Calculated properties

Formula & Symmetry & System & Theory & Remark & Result \\
\hline
HF-induced splitting of Ti(OH)3-OTi(OH)3 (TiO2 model cluster) at its Ti–O bond with H3O⁺ as co-reactant under aqueous conditions & - & 3 additional explicit water molecules, 1 M preassociated etchant, incoming ligand binds to the metal first & LC-ωPBE-D3(BJ)/SMD//B3LYP-D4 & this method missed its lab check; the change with temperature is unreliable; rough, as its top isn't a saddle; the metal has fewer neighbors than in many solids, so may react far more easily than its film; the metal may hold too few waters; ωB97M-V's barriers on metals are below measured ones; forms with a further bridge, which can be much lower, were left out & common logarithm of the transition-state theory (TST) rate per bond per second with 1 molar pre-associated etchant at 80 °C 6.5 \\
amorphous oxide of In and Ga in the atomic ratio 2:1 & - & O atom (bonded to 1 In and 2 Ga; 2.70 Å from the defect) at an O vacancy holding two H (charge 0; as two H on metals; the missing O was bonded to 2 In and 2 Ga; nearest metals In at 1.9 Å, Ga at 2.1 Å, In at 2.1 Å, Ga at 2.9 Å and Ga at 3.4 Å) & r²SCAN & not checked against measurements; a learned potential made the glass; includes a lasting rearrangement of the glass; with the core hole its sign may differ & O 1s binding energy shift in the initial-state approximation, relative to the O mean in the pristine film -0.11 eV; O 1s BE shift (initial state only, same atom, defective minus pristine) -0.17 eV \\
amorphous 1:4:1 indium-gallium-zinc oxide & - & Ga atom (bonded to 4 O; 3.42 Å from the defect) at an O vacancy (charge +2; the missing O was bonded to 3 Ga; nearest metals Ga at 1.6 Å, Ga at 2.3 Å, Ga at 3.0 Å, Ga at 3.2 Å and Ga at 3.3 Å) & HSE06 on r²SCAN geometries & such values missed their lab check; a learned potential made the glass; includes a lasting rearrangement of the glass & ⁷¹Ga NMR quadrupolar coupling parameter C_Q 22.3 MHz \\
adlayer of NiCp on Al-terminated Ni2Al3(10-11) & - & simulation cell of 1.93 nm² in the surface plane & r²SCAN+rVV10//rev-vdW-DF2 & not checked against measurements & average formation energy per adsorbate with respect to solid Ni, CH4 gas and H2 gas, 3.6 adsorbates/nm² 4.71 eV; average formation energy per adsorbate with respect to solid Ni, CH4 gas and H2 gas, 4.7 adsorbates/nm² 5.36 eV \\
cristobalite-like germanium(IV) selenide & I-42d, #122 & Pt at the Ge position (PtGe), best-case growth conditions for incorporation, μ_Pt = -1.09 eV and μ_Ge = -0.67 eV with the elemental standard states as zero & r²SCAN+rVV10 with HSE06 band edges & a lower state may be missing; not checked against measurements & formation energy at the VBM for charge state +1 1.93 eV; formation energy at the VBM for charge state 0 2.29 eV \\
Ti(CH3)Cl3 + Si2Cl6 → Ti(SiCl3)Cl3 + SiCl3CH3 (silylation, gas phase) & - & - & PW6B95-D3(BJ) on a saddle from the learned potential OrbMol-v2 & not checked against measurements; DFT didn't confirm this saddle & singlet TS electronic energy with respect to the isolated reactants 164.6 kJ mol⁻¹ \\
zinc-blende boron nitride & - & Si-vacancy pair (SiB–VB), charge 0, spin 1, about Cs symmetry, nucleus: B with 4 N at 1.51 to 1.58 Å, 4.1 Å from the atom with the most spin, mean of 2 alike & PBEsol on HSE06 geometries & - & ¹¹B isotropic HFCC -4.50 MHz; dipolar hyperfine coupling T of ¹¹B (A∥ = a_iso + 2T) 1.17 MHz; site spin magnetisation (Voronoi-cell integration) 0.003 electrons \\
hydroxylated m-HfO2(-111) (2.3 terminal OH and 2.3 μ-OH per nm²) & - & band of the O-H stretch of hydrogen-bonded OH bonded to two Hf (one mode per cell) at the reacting site after the step O-H* + RuCp2 → O-Ru(C5H5)* + CpH, lateral cell size 1.3 nm² & rev-vdW-DF2 & the product may have lower forms & average length of the stretching bonds 1.005 Å \\
aqueous-phase hydrolysis of the In-P linkage by water in the InCl2(H2O)-PH2 cluster representing InP & - & 3 extra explicit H2O, pure water, hydrolysis reaction & r²SCAN-D4/SMD//B3LYP-D4 & this method missed its lab check; includes the metal's uptake of water; the metal may hold too few waters & G(product complex) − G(separated reactants) at 25 °C 23.4 kJ mol⁻¹ \\
F on O's site in amorphous Ga-Zn oxide (Ga:Zn = 5:1) & - & at an O site originally bonded to Ga at 1.84 Å, Ga at 1.86 Å, Zn at 2.03 Å, Fermi level at the conduction band minimum, against ½F2 and ½O2 & HSE06 (relaxed in HSE06) & a learned potential made the glass; not checked against measurements; one site in one model; it settled at another place or with other bonds & formation energy in charge state +1 0.12 eV \\
HfAl2O5 (amorphous) & - & reaction Al-O + H2 → Al-H + H-O of one molecule with one Al-O bond, attack on Al in one AlO4 unit, breaking a representative 1.79 Å bond to O with 2 Al and 2 Hf neighbors at 107°, 109° and 110° to that bond & r²SCAN on r²SCAN+rVV10 geometries & barely checked against measurements; a learned potential made the glass; other bonds change too; probably about 0.2 eV too low, to judge by coupled cluster on molecules; the search is unsure in glasses with a metal; the attacked bond doesn't fully break & energy of the transition state with respect to the separated reactants (free molecule and glass) 2.84 eV; reaction barrier measured from the molecule's most stable state beside the bond 1.09 eV \\
β-Ga2O3 & C2/m & Hf on Ga's site next to a vacancy of Ga, on the Ga site with 4 O neighbours at a mean 1.84 Å and the Ga site with 4 O neighbours at a mean 1.84 Å, net spin 1 μB at charge -1 and 0 μB at charge -2, in a metastable form at charge -2 & DD-r²SCAN & it has rearranged away from the named sites; one charge is never the lowest (negative U); the host also self-traps holes; such barriers missed their lab check, and real ones can be far lower & activation barrier for capture of a hole at charge -2, Marcus model 0.50 eV \\
gallium(III) nitride & - & B-In pair (BGa–InGa), energetically preferred configuration in each charge state & HSE06 & not checked against measurements & lowest of the three principal elastic dipole components, charge +1, Fermi level pinned to the VBM (positive = lattice dilation) -3.1 eV; intermediate principal value of the elastic dipole tensor (positive = expansive) for charge state +1, Fermi level at the VBM -0.8 eV; maximum principal elastic dipole, charge +1, EF − E_VBM = 0 (positive for expansion) 7.3 eV \\
gaseous GaH2Ph & - & name: dihydrido(phenyl)gallium & binary-encounter-Bethe (BEB) theory on G0W0 levels//ωB97X-D3(BJ) & this method missed its lab check & maximum total EI cross section 18.1 Å² \\
zinc-blende GaAs & F-43m & Ga on As's site next to Zn on Ga's site, in its lowest form at each charge & HSE06 & - & ΔE^f (q = 0, hydrostatic, ΔV/V0 = -1.5%) 56 meV; ΔE^f (q = 0, hydrostatic, ΔV/V0 = +1.5%) -60 meV; E_f(ε) − E_f(0) for charge state q = 0, biaxial strain ε = -2% in the (001) plane, most favorable orientation -19 meV; E_f(ε) − E_f(0) for charge state q = 0, biaxial strain ε = +2% in the (001) plane, most favorable orientation -155 meV; formation enthalpy change of the defect in charge state 0 with uniaxial loading along [110] to -1% strain, preferred orientation -18 meV; formation enthalpy change of the defect in charge state 0 with uniaxial loading along [110] to +1% strain, preferred orientation -73 meV \\
ZrO2 (polar orthorhombic, No. 29) doped with Sr and Mo on 6.25% and 6.25% of the cation sites respectively & - & stress-free, single Zr28Sr2Mo2O64 special quasirandom structure, collective polarization reversal through the nonpolar tetragonal intermediate & PBEsol & the same calculation in r2SCAN+rVV10 missed its lab check; probably an upper bound; real films switch at far lower fields & intrinsic coercive field from the maximum slope of the switching path, forward 8.4 MV/cm; ideal coercive field from the steepest point of the switching energy profile, backward 8.9 MV/cm \\